Simulation summary

Formula  Symmetry  Case  Functional  Remark  Result
Si(100)(2×1) with two F atoms per dimer (one on each Si)  -  etch step (*Si)2SiF2 + Cl2(g) → (*Si)SiClF2 + *SiCl (Cl2 breaking the Si-Si back bond; once the site has reacted with 1 F2), 1.18 nm² surface cell  RPBE//r²SCAN+rVV10  not checked against measurements  initial-state adsorption energy Ead (negative for binding) 0.17 eV; product energy relative to the separated reactants at the best site found -1.57 eV
bare (010) β-Ga2O3  -  C atom (in C2H5; bonded to 2 H and C, and to Ga of the surface) of reacted GaEt3 (split into C4H10Ga (on O) and C2H5 (on Ga)), coverage 0.73 × 10¹⁴ cm⁻²  PBEsol ΔSCF on r²SCAN+rVV10 geometries  not checked against measurements; the surface is metastable, as it has a lower form; other products may be lower  core-level C 1s binding-energy shift relative to C bonded to 2 H, C and Ga in gaseous GaEt3 -0.11 eV
hydroxylated α-Al2O3(1-102), with 4.1 terminal OH and 4.1 bridging OH per nm², after replacing 8.2 OH per nm² by Cl  -  reaction OH(surface) + HCl(g) → Cl(surface) + H2O(g), 1.22 nm² cell  r²SCAN+rVV10  not checked against measurements; a rebuilt layer, which a real surface needn't reach; the starting surface has a lower form  mean reaction energy between zero coverage and this coverage 0.30 eV; mean energy of reaction for raising the coverage from 5.8 per nm² to this value 0.84 eV
HfO2  Pca2_1  La(Hf), M_tot = 3 μ_B at q = +2, M_tot = 2 μ_B at q = +1  DD-r²SCAN  the same atoms are lower as another defect; the spin is unsure; from an extrapolated curve; such barriers missed their lab check, and real ones can be far lower  classical hole-capture energy barrier from the crossing of the configuration-coordinate curves, initial charge +1 0.04 eV; Marcus activation energy for hole capture by the defect in charge state +1 0.06 eV